| Formula | Space group | System | Functional | Electrons' deformation potential [eV] |
|---|---|---|---|---|
| ordered Cd0.5Zn0.5Sb2 | P212121, no. 19 | temperature: 600, bands: hse06, carriers: electrons, doping: 19 | strained cells' levels (r2SCAN, without spin-orbit coupling) | 1.4 |
| Na4Sn2Sb2IBr | R3m | temperature: 600, bands: hse06, carriers: electrons, doping: 19 | strained cells' levels (r2SCAN, without spin-orbit coupling) | 1.8 |